Computed values

| crystal | system | functional | smallest-magnitude principal component of the carbon-13 HFC tensor [MHz] | ¹³C hyperfine principal value A2 (intermediate in magnitude) [MHz] | largest-magnitude principal value of the ¹³C hyperfine tensor [MHz] | core-polarization contribution to the ¹³C isotropic hyperfine coupling constant [MHz] |
|---|---|---|---|---|---|---|
| cubic diamond (carbon) | oxygen on a lattice site complexed with oxygen on a lattice site, charge -1, spin 1/2, about Cs symmetry, nucleus: C with 4 C at 1.53 to 1.55 Å, 2.33 Å from the atom with the most spin, mean of 2 alike | hybrid DFT (HSE06) | 39.1 | 39.4 | 51.4 | -3.21 |